DFT results

formula, symmetry, system, method, remark, result
TiV2Ru, F-43m, -, SevenNet-0 (machine-learned potential), without LO-TO splitting, highest zone-center phonon frequency 167 cm-1
Sc4Au3In, R-3m, -, PET-OMat-S (machine-learned potential), -, formation energy -0.72 eV/atom
Ag2HgGeS2Se2, "C2, monoclinic", -, mBJ, doubtful, hole mass (harmonic mean over directions) 0.471 m_e
ordered Mg0.5Cd0.25Hg0.25S0.5Se0.5, "Pmm2, orthorhombic", -1.5% isotropic strain within the (010) plane, LDA, -, calculated smallest direct gap 1.011 eV
Fe3Al2Si, "P-3m1, trigonal", -, r2SCAN, -, bulk modulus 172 GPa
HfRuI6, "P-31m, trigonal", -, rVV10, -, volume 35.7 Å³/atom
SrMg2AuGa, "I4mm, tetragonal", -, M06-SX, -, density of states within about 0.2 eV of the Fermi level 0.428 states/eV per atom
SnGe, F-43m, at 1.5 GPa, PBEsol, -, density of states within about 0.2 eV of the Fermi level 0.036 states/eV per atom